- Sr2Te5Br2 in Cmcm: DFT-r2SCAN energy width ΔE of the transparent range above the lowest plasmon resonance 0.00 eV, hyperbolic window width ΔE 3.28 eV, CIE 1976 a,b chroma 5, CIE L* 86, a* (+ red, − green) -2, CIELAB yellow-blue coordinate b* 4
- hexagonal Tl₂NbS₂ in P6₃/mmc: DFT-r2SCAN energy width ΔE of the transparent range above the lowest plasmon resonance 0.00 eV, hyperbolic window width ΔE 0.37 eV, CIE 1976 a,b chroma 8, CIE L* 67, a* (+ red, − green) 7, CIELAB yellow-blue coordinate b* -4
- La2Bi2O7 in Fd-3m: DFT-r2SCAN energy width ΔE of the transparent range above the lowest plasmon resonance 1.41 eV, hyperbolic window width ΔE 0.00 eV, CIE 1976 a,b chroma 13, CIE L* 52, a* (+ red, − green) -12, CIELAB yellow-blue coordinate b* 5
- monoclinic Sc₅O₇ in C2/m: DFT-r2SCAN energy width ΔE of the transparent range above the lowest plasmon resonance 0.00 eV, hyperbolic window width ΔE 0.26 eV, CIE 1976 a,b chroma 10, CIE L* 30, a* (+ red, − green) 6, CIELAB yellow-blue coordinate b* -8
- trigonal Mg₁₅Ti₂O₁₄NF₄ in P3̄m1: DFT-r2SCAN energy width ΔE of the transparent range above the lowest plasmon resonance 0.23 eV, hyperbolic window width ΔE 0.83 eV, CIE 1976 a,b chroma 10, CIE L* 34, a* (+ red, − green) 7, CIELAB yellow-blue coordinate b* 8
- LuMgHf2N4 in Imma: DFT-r2SCAN energy width ΔE of the transparent range above the lowest plasmon resonance 1.14 eV, hyperbolic window width ΔE 0.00 eV, CIE 1976 a,b chroma 30, CIE L* 30, a* (+ red, − green) 12, CIELAB yellow-blue coordinate b* -27
- Sr2VMoO6 in P4/mmm: DFT-r2SCAN energy width ΔE of the transparent range above the lowest plasmon resonance 1.21 eV, hyperbolic window width ΔE 0.72 eV, CIE 1976 a,b chroma 51, CIE L* 55, a* (+ red, − green) 24, CIELAB yellow-blue coordinate b* 44
- trigonal Y₃N₂S in P3̄m1: DFT-r2SCAN energy width ΔE of the transparent range above the lowest plasmon resonance 1.16 eV, hyperbolic window width ΔE 0.43 eV, CIE 1976 a,b chroma 20, CIE L* 40, a* (+ red, − green) 20, CIELAB yellow-blue coordinate b* -1
- tetragonal Ba₂MoO₄ in I4/mmm: DFT-r2SCAN energy width ΔE of the transparent range above the lowest plasmon resonance 0.28 eV, CIE 1976 a,b chroma 20, CIE L* 51, a* (+ red, − green) 6, CIELAB yellow-blue coordinate b* 19, smallest principal value of ħω_p 0.27 eV
- trigonal DyMg₂S₃ in P3̄m1: r2SCAN+rVV10 energy width ΔE of the transparent range above the lowest plasmon resonance 0.21 eV, hyperbolic window width ΔE 1.08 eV, CIE 1976 a,b chroma 10, CIE L* 43, a* (+ red, − green) 10, CIELAB yellow-blue coordinate b* -3
- orthorhombic Y₁₅Bi₄Mg₅AsSe₁₅ in Pmm2: r2SCAN+rVV10 energy width ΔE of the transparent range above the lowest plasmon resonance 0.00 eV, hyperbolic window width ΔE 0.00 eV, CIE 1976 a,b chroma 8, CIE L* 52, a* (+ red, − green) -1, CIELAB yellow-blue coordinate b* -8
- rhombohedral Ba₄PbBi₂SbO₁₂ in R3̄: DFT-r2SCAN energy width ΔE of the transparent range above the lowest plasmon resonance 0.91 eV, hyperbolic window width ΔE 0.00 eV, CIE 1976 a,b chroma 28, CIE L* 57, a* (+ red, − green) -3, CIELAB yellow-blue coordinate b* 28
- orthorhombic Mg₃Zr₄N₇ in Cmmm: r2SCAN+rVV10 energy width ΔE of the transparent range above the lowest plasmon resonance 1.06 eV, hyperbolic window width ΔE 0.78 eV, CIE 1976 a,b chroma 11, CIE L* 52, a* (+ red, − green) -3, CIELAB yellow-blue coordinate b* -10
- orthorhombic silicon dicarbide (SiC₂) in Pbam: r2SCAN+rVV10 energy width ΔE of the transparent range above the lowest plasmon resonance 0.00 eV, hyperbolic window width ΔE 1.63 eV, CIE 1976 a,b chroma 11, CIE L* 48, a* (+ red, − green) 11, CIELAB yellow-blue coordinate b* 1
- trigonal Ba₂Th₃N₄ in P3̄m1: DFT-r2SCAN energy width ΔE of the transparent range above the lowest plasmon resonance 0.00 eV, hyperbolic window width ΔE 0.00 eV, CIE 1976 a,b chroma 31, CIE L* 53, a* (+ red, − green) 27, CIELAB yellow-blue coordinate b* 14
- cubic MgZr₃CN₃ in Pm3̄m: DFT-r2SCAN energy width ΔE of the transparent range above the lowest plasmon resonance 0.00 eV, hyperbolic window width ΔE 0.00 eV, CIE 1976 a,b chroma 11, CIE L* 50, a* (+ red, − green) 1, CIELAB yellow-blue coordinate b* -11